r2SCAN+rVV10 gives hexagonal ZnSnSeTe [P6$_{3}$mc] (remark: without LO-TO splitting) a highest zone-center phonon frequency of 229 cm⁻¹.
GGA-PBEsol gives tetragonal Mg$_{2}$Na$_{2}$AsSb [P4mm] an elastic constant C13 of 17.48 GPa, an elastic constant C33 of 58.70 GPa, an elastic constant C44 of 14.33 GPa, a Poisson's ratio (Hill average) of 0.256, a longitudinal speed of sound in a polycrystal of 4.158 km/s and a transverse speed of sound in a polycrystal of 2.381 km/s.
GGA-PBEsol predicts that monoclinic wolframite-type CuWO4 [P2/c] (remark: not the ground state) has a lowest optical phonon at the zone centre (negative if imaginary) of 101.1 cm⁻¹.
HSE predicts that cubic Cu$_{3}$SbS$_{4}$ [P$\bar{4}$3m] has a shear modulus (Hill average) of 30.32 GPa, a Young's modulus (Hill average) of 79.58 GPa, an elastic constant C11 of 95.11 GPa, an elastic constant C12 of 58.40 GPa, an elastic constant C44 of 42.45 GPa and a Poisson's ratio (Hill average) of 0.312.